First-principles data

At the OFR2 level, YSc2InN (space group P4/mmm, No. 123) shows a computed band gap of 0.0 eV. At the HSE06 level, Ti4FeAl5 (space group P4/mmm) shows a computed band gap of 0.0 eV.